Crystal	Case	Method	Remark	Result
Mn-doped Σ11 (113)[1-10] symmetric tilt grain boundary in bcc Mo	0.99 nm² per solute atom	r2SCAN meta-GGA	not checked against measurements	free-surface segregation energy from a substitutional site in bulk Mo (negative if bound) (solute at its most stable site on either fracture surface) -1.01 eV
Ti at the coincidence-site interface joining Mo(001) to TiN(001)	one impurity atom per 0.79 nm², near-coincidence match of 8:9 surface cells, in-plane rotation 45°, misfit accommodated by straining TiN -0.7% and -0.7%	r2SCAN meta-GGA	not checked against measurements; an idealized interface, with no sites tried inside the TiN	free-surface segregation energy from a substitutional site in bulk Mo (negative if bound) (solute on the TiN fracture surface) 3.18 eV